First-principles data

With HISS, we obtain for interstitial O in amorphous InGaZnO4 of low density (4.75 g/cm³) (at a site where it rests at charge 0 as a peroxide ion, with O bonded to Ga at 1.89 Å, In at 2.15 Å, and O bonded to Zn at 2.05 Å, In at 2.22 Å) (remark: a learned potential made the glass; not checked against measurements, and a related check on crystals missed; a single hole may be bound too weakly; one site in one model; includes a lasting rearrangement of the glass; a lower form of another sort isn't counted) a (0/-1) CTL below the CBM of 0.87 eV, a (-1/-2) CTL below the CBM of 2.27 eV, a (0/-1) CTL above the VBM of 2.59 eV and a (-1/-2) CTL above the VBM of 1.19 eV.